First-principles data

cubic Ge$_{3}$Lu$_{4}$ (I$\bar{4}$3d, No. 220), at 1.5 gigapascals by HSE06 (remark: doubtful: the average over energy may be far from the value at the Fermi level itself, and can even change the other way) -> density of states within about 0.4 eV of the Fermi level 0.301 states/eV per atom
MgFe6As4 (P-6m2) by PBEsol -> density of states within about 0.4 eV of the Fermi level 1.141 states/eV per atom, spin polarisation near the Fermi level -17.64 %, largest spin moment on one atom 1.347 μB
UMn2 (Cmcm) by HSE06 -> density of states within about 0.4 eV of the Fermi level 0.822 states/eV per atom
hexagonal C$_{3}$In$_{5}$P (P6$_{3}$mc, No. 186) by LDA -> density of states within about 0.4 eV of the Fermi level 0.104 states/eV per atom
In5GaTe8 (I-4), -3% uniaxial strain along [001] by PBEsol -> density of states within about 0.4 eV of the Fermi level 0.283 states/eV per atom, energy relative to the unstrained cell 2.992 meV/atom, uniaxial stress, positive in tension -1.040 GPa
La12CoAuIn4 (P-62m) by HSE06 -> density of states within about 0.4 eV of the Fermi level 0.954 states/eV per atom
cubic Al$_{12}$W (Im$\bar{3}$, No. 204) by r²SCAN -> density of states within about 0.4 eV of the Fermi level 0.315 states/eV per atom
trigonal Sn$_{3}$TaTe$_{8}$ (P$\bar{3}$m1, No. 164) by HSE06+D3(BJ) -> density of states within about 0.4 eV of the Fermi level 0.325 states/eV per atom
orthorhombic CuKS$_{3}$U (Cmcm, No. 63), +1.5% [001] uniaxial strain by PBEsol+SOC -> density of states within about 0.4 eV of the Fermi level 0.847 states/eV per atom, largest spin moment on one atom 1.637 μB, largest orbital moment on one atom, in size 2.276 μB
CO2 (Fm-3m) by rev-vdW-DF2 -> density of states within about 0.4 eV of the Fermi level 0.694 states/eV per atom, energy relative to the Pbcn structure 3431 meV/atom
WMoRuCo5 (C2), -1.6% uniaxial strain along [010] by r2SCAN+rVV10 -> density of states within about 0.4 eV of the Fermi level 0.838 states/eV per atom
cubic Fe$_{3}$Ta (Fm$\bar{3}$m, No. 225) by r²SCAN -> density of states within about 0.4 eV of the Fermi level 0.637 states/eV per atom, spin polarisation near the Fermi level 4.24 %, shear modulus (Hill average) 72.71 GPa, Young's modulus (Hill average) 192.1 GPa, highest zone-centre vibration of the computed cell 269.1 cm⁻¹, largest spin moment on one atom 2.793 μB
tetragonal Au$_{3}$CoNi$_{12}$ (P4/mmm, No. 123), same cell size and shape as CoNi$_{12}$Cu$_{3}$ by HSE06 (remark: doubtful: the cell isn't fully relaxed) -> density of states within about 0.4 eV of the Fermi level 0.365 states/eV per atom, spin polarisation near the Fermi level -46.51 %, largest spin moment on one atom 2.234 μB
rhombohedral Pb$_{4}$Se$_{7}$Zn$_{3}$ (R3m, No. 160) by SOGGA11 -> density of states within about 0.4 eV of the Fermi level 0.096 states/eV per atom
rhombohedral MoN$_{3}$TaW (R3, No. 146) by PBEsol -> density of states within about 0.4 eV of the Fermi level 0.415 states/eV per atom
Ag3AuSb4Te4 (P-1), P-1 order with 50% unlike pairs by r²SCAN -> density of states within about 0.4 eV of the Fermi level 0.275 states/eV per atom
Y5S6 (C2/m), +1.12% shear strain between [010] and [001] by PBEsol -> density of states within about 0.4 eV of the Fermi level 0.345 states/eV per atom, energy relative to the unstrained cell 0.423 meV/atom, shear stress 0.555 GPa
hexagonal Co$_{3}$V (P6$_{3}$/mmc, No. 194) by HSE06 -> density of states within about 0.4 eV of the Fermi level 0.331 states/eV per atom
TaNb2MoC4 (P-1), C2/m order by HSE06 -> density of states within about 0.4 eV of the Fermi level 0.278 states/eV per atom
monoclinic MoNbSe$_{5}$ (P2$_{1}$/m, No. 11), same cell size and shape as NbCrSe$_{5}$ by rev-vdW-DF2 -> density of states within about 0.4 eV of the Fermi level 0.288 states/eV per atom
trigonal C$_{7}$Ge$_{8}$Si (P3m1, No. 156) by rev-vdW-DF2 -> density of states within about 0.4 eV of the Fermi level 0.224 states/eV per atom
trigonal GeS$_{6}$Sn$_{3}$Te$_{2}$ (P3m1, No. 156) by vdW-DF-cx -> density of states within about 0.4 eV of the Fermi level 0.267 states/eV per atom
monoclinic HfTe$_{8}$TiZr$_{2}$ (P2/m, No. 10) by rev-vdW-DF2 -> density of states within about 0.4 eV of the Fermi level 0.393 states/eV per atom
trigonal Hf$_{2}$Sn$_{3}$Te$_{10}$ (P$\bar{3}$m1, No. 164), under biaxial strain of -2% in the (0001) plane by HSE06+D3(BJ) -> density of states within about 0.4 eV of the Fermi level 0.204 states/eV per atom